DFT results

junction between InAsP (P content 37.5%) and InAlAs (In content 75%), pseudomorphic on InP(001) by HSE06 with spin–orbit coupling -> barrier height for electrons going from the first layer to the second layer 0.174 eV, barrier height for holes going from the first layer to the second layer 0.00758 eV, theoretical bandgap of the first layer 0.697 eV, theoretical bandgap of the second layer 0.878 eV
junction between InAlAs (In content 81.25%) and In₀.₈₁₂₅Al₀.₁₈₇₅As₀.₀₆₂₅P₀.₉₃₇₅, pseudomorphic on In₀.₇₅Al₀.₂₅As(001) by HSE06 with spin–orbit coupling -> barrier height for electrons going from the first layer to the second layer 0.425 eV, barrier height for holes going from the first layer to the second layer 0.284 eV, theoretical bandgap of the first layer 0.723 eV, theoretical bandgap of the second layer 1.43 eV
junction between InAsSb (Sb content 81.25%) and InSb, pseudomorphic on InSb(001) by HSE06 with spin–orbit coupling (remark: a layer has next to no gap) -> barrier height for electrons going from the first layer to the second layer 0.224 eV, barrier height for holes going from the first layer to the second layer -0.0174 eV, theoretical bandgap of the first layer -0.130 eV, theoretical bandgap of the second layer 0.0771 eV
junction between InP and In₀.₅Ga₀.₅As₀.₉₃₇₅P₀.₀₆₂₅, pseudomorphic on In₀.₃₇₅Ga₀.₆₂₅As(110) by HSE06 with spin–orbit coupling -> barrier height for electrons going from the first layer to the second layer -0.242 eV, barrier height for holes going from the first layer to the second layer -0.394 eV, theoretical bandgap of the first layer 1.42 eV, theoretical bandgap of the second layer 0.787 eV
GaAs0.875P0.125/GaAs on GaAs(110) by HSE06 with spin–orbit coupling -> barrier height for electrons going from the first layer to the second layer -0.0475 eV, barrier height for holes going from the first layer to the second layer -0.0348 eV, theoretical bandgap of the first layer 1.39 eV, theoretical bandgap of the second layer 1.30 eV
junction between LaScO₃ and Ba₀.₅Sr₀.₅TiO₃, pseudomorphic on Ba₀.₅Sr₀.₅TiO₃(001) by a dielectric-dependent hybrid with spin–orbit coupling (remark: this method failed a lab check: barrier for electrons) -> barrier height for electrons going from the first layer to the second layer -2.71 eV
Si0.1875Ge0.8125/Si0.5Ge0.5 on Ge(001) by HSE06 with spin–orbit coupling -> barrier height for electrons going from the first layer to the second layer -0.329 eV, barrier height for holes going from the first layer to the second layer 0.173 eV, theoretical bandgap of the first layer 0.824 eV, theoretical bandgap of the second layer 0.668 eV
InP0.1875Sb0.8125/Zn0.0625Cd0.5625Mg0.375Te on MgTe(110) by HSE06 with spin–orbit coupling (remark: a layer has next to no gap; this method failed a lab check: barrier for electrons) -> barrier height for electrons going from the first layer to the second layer 0.971 eV
Al0.25Ga0.75As/GaAs0.5P0.5 on GaAs(001) by HSE06 with spin–orbit coupling -> barrier height for electrons going from the first layer to the second layer 0.109 eV, barrier height for holes going from the first layer to the second layer 0.00143 eV, theoretical bandgap of the first layer 1.62 eV, theoretical bandgap of the second layer 1.73 eV
InAs/Zn0.5Cd0.5S0.1875Se0.375Te0.4375 on InAs(110) by HSE06 with spin–orbit coupling (remark: this method failed a lab check: barrier for electrons) -> barrier height for electrons going from the first layer to the second layer 0.585 eV
In0.75Ga0.25As/InAs on AlP0.25Sb0.75(001) by HSE06 with spin–orbit coupling -> barrier height for electrons going from the first layer to the second layer -0.0265 eV, barrier height for holes going from the first layer to the second layer -0.0625 eV, theoretical bandgap of the first layer 0.404 eV, theoretical bandgap of the second layer 0.315 eV
ZnTe/Zn0.1875Mg0.8125Se0.5Te0.5 on ZnTe(001) by HSE06 with spin–orbit coupling -> barrier height for electrons going from the first layer to the second layer -0.189 eV, barrier height for holes going from the first layer to the second layer 0.878 eV, theoretical bandgap of the first layer 1.99 eV, theoretical bandgap of the second layer 2.68 eV
junction between SiGe (Ge content 87.5%) and SiGe (Ge content 31.25%), pseudomorphic on Si₀.₅₃₁₂₅Ge₀.₄₆₈₇₅(001) by HSE06 with spin–orbit coupling -> barrier height for electrons going from the first layer to the second layer -0.368 eV, barrier height for holes going from the first layer to the second layer 0.520 eV, theoretical bandgap of the first layer 0.760 eV, theoretical bandgap of the second layer 0.912 eV
junction between In₀.₁₈₇₅Al₀.₃₁₂₅Ga₀.₅As and InGaAs (In content 25%), pseudomorphic on GaAs(001) by HSE06 with spin–orbit coupling -> barrier height for electrons going from the first layer to the second layer -0.393 eV, barrier height for holes going from the first layer to the second layer -0.207 eV, theoretical bandgap of the first layer 1.55 eV, theoretical bandgap of the second layer 0.950 eV
junction between Al₀.₉₃₇₅Ga₀.₀₆₂₅As₀.₀₆₂₅P₀.₉₃₇₅ and GaAsP (P content 81.25%), pseudomorphic on GaAs(001) by HSE06 with spin–orbit coupling -> barrier height for electrons going from the first layer to the second layer 0.379 eV, barrier height for holes going from the first layer to the second layer -0.613 eV, theoretical bandgap of the first layer 1.87 eV, theoretical bandgap of the second layer 1.63 eV
junction between InAsP (P content 12.5%) and In₀.₈₁₂₅Al₀.₁₈₇₅As₀.₁₂₅P₀.₈₇₅, pseudomorphic on InAs₀.₂₅P₀.₇₅(001) by HSE06 with spin–orbit coupling -> barrier height for electrons going from the first layer to the second layer 0.595 eV, barrier height for holes going from the first layer to the second layer 0.439 eV, theoretical bandgap of the first layer 0.439 eV, theoretical bandgap of the second layer 1.47 eV
junction between GaSb and Zn₀.₂₅Cd₀.₆₂₅Mg₀.₁₂₅Se, pseudomorphic on GaSb(110) by HSE06 with spin–orbit coupling (remark: this method failed a lab check: barrier for electrons) -> barrier height for electrons going from the first layer to the second layer -0.591 eV
junction between In₀.₂₅Al₀.₇₅P₀.₈₇₅Sb₀.₁₂₅ and Ge, pseudomorphic on Ge(110) by HSE06 with spin–orbit coupling (remark: this method failed a lab check: barrier for electrons) -> barrier height for electrons going from the first layer to the second layer -0.0307 eV
junction between InAlAs (In content 75%) and AlAsSb (Sb content 87.5%), pseudomorphic on In₀.₈₇₅Ga₀.₁₂₅As(001) by HSE06 with spin–orbit coupling -> barrier height for electrons going from the first layer to the second layer 0.960 eV, barrier height for holes going from the first layer to the second layer -0.316 eV, theoretical bandgap of the first layer 0.770 eV, theoretical bandgap of the second layer 1.41 eV
junction between AlGaSb (Al content 93.75%) and AlGaSb (Al content 25%), pseudomorphic on GaSb(110) by HSE06 with spin–orbit coupling -> barrier height for electrons going from the first layer to the second layer -0.223 eV, barrier height for holes going from the first layer to the second layer -0.290 eV, theoretical bandgap of the first layer 1.40 eV, theoretical bandgap of the second layer 0.886 eV
InAs/In0.25Al0.75Sb on Al0.8125Ga0.1875Sb(001) by HSE06 with spin–orbit coupling -> barrier height for electrons going from the first layer to the second layer 1.45 eV, barrier height for holes going from the first layer to the second layer -0.312 eV, theoretical bandgap of the first layer 0.193 eV, theoretical bandgap of the second layer 1.33 eV
AlAs0.625P0.375/Al0.8125Ga0.1875As on GaAs(001) by HSE06 with spin–orbit coupling -> barrier height for electrons going from the first layer to the second layer 0.269 eV, barrier height for holes going from the first layer to the second layer -0.237 eV, theoretical bandgap of the first layer 1.93 eV, theoretical bandgap of the second layer 1.97 eV
Si/Si0.34375Ge0.65625 on Si0.34375Ge0.65625(001) by HSE06 with spin–orbit coupling -> barrier height for electrons going from the first layer to the second layer 0.595 eV, barrier height for holes going from the first layer to the second layer -0.349 eV, theoretical bandgap of the first layer 0.690 eV, theoretical bandgap of the second layer 0.937 eV
junction between In₀.₂₅Ga₀.₇₅As₀.₀₆₂₅P₀.₉₃₇₅ and In₀.₂₅Al₀.₇₅As₀.₁₈₇₅P₀.₈₁₂₅, pseudomorphic on In₀.₁₂₅Al₀.₈₇₅As(110) by HSE06 with spin–orbit coupling -> barrier height for electrons going from the first layer to the second layer 0.0662 eV, barrier height for holes going from the first layer to the second layer 0.360 eV, theoretical bandgap of the first layer 1.61 eV, theoretical bandgap of the second layer 2.04 eV
junction between GaN and InGaN (In content 18.75%), pseudomorphic on GaN(101̄0) by HSE06 with spin–orbit coupling -> barrier height for electrons going from the first layer to the second layer -0.484 eV, theoretical bandgap of the first layer 3.22 eV, theoretical bandgap of the second layer 2.48 eV
junction between GaN and InGaN (In content 25%), pseudomorphic on GaN(101̄0) by HSE06 with spin–orbit coupling -> barrier height for electrons going from the first layer to the second layer -0.589 eV, theoretical bandgap of the first layer 3.22 eV, theoretical bandgap of the second layer 2.43 eV
junction between In₀.₁₂₅Al₀.₃₁₂₅Ga₀.₅₆₂₅As₀.₅P₀.₄₃₇₅Sb₀.₀₆₂₅ and InAlP (In content 50%), pseudomorphic on GaAs(001) by HSE06 with spin–orbit coupling -> barrier height for electrons going from the first layer to the second layer -0.194 eV, barrier height for holes going from the first layer to the second layer 0.595 eV, theoretical bandgap of the second layer 2.20 eV
junction between GaSb and In₀.₃₇₅Ga₀.₆₂₅As₀.₄₃₇₅Sb₀.₅₆₂₅, pseudomorphic on GaSb(001) by HSE06 with spin–orbit coupling -> barrier height for electrons going from the first layer to the second layer -0.477 eV, barrier height for holes going from the first layer to the second layer 0.171 eV, theoretical bandgap of the first layer 0.589 eV, theoretical bandgap of the second layer 0.284 eV
junction between K₀.₅Na₀.₅TaO₃ and Ba₀.₅Ca₀.₅TiO₃, pseudomorphic on BaTiO₃(001) by a dielectric-dependent hybrid with spin–orbit coupling (remark: this method failed a lab check: barrier for electrons) -> barrier height for electrons going from the first layer to the second layer -0.196 eV
Ge/Si0.1875Ge0.8125 on Si(110) by HSE06 with spin–orbit coupling -> barrier height for electrons going from the first layer to the second layer -0.00990 eV, barrier height for holes going from the first layer to the second layer 0.218 eV, theoretical bandgap of the first layer 0.173 eV, theoretical bandgap of the second layer 0.381 eV
junction between InAlSb (In content 50%) and InAlSb (In content 68.75%), pseudomorphic on InSb(001) by HSE06 with spin–orbit coupling -> barrier height for electrons going from the first layer to the second layer -0.188 eV, barrier height for holes going from the first layer to the second layer -0.0403 eV, theoretical bandgap of the first layer 0.677 eV, theoretical bandgap of the second layer 0.448 eV
junction between InGaP (In content 87.5%) and InP, pseudomorphic on InP(110) by HSE06 with spin–orbit coupling -> barrier height for electrons going from the first layer to the second layer 0.0331 eV, barrier height for holes going from the first layer to the second layer 0.0376 eV, theoretical bandgap of the first layer 1.31 eV, theoretical bandgap of the second layer 1.38 eV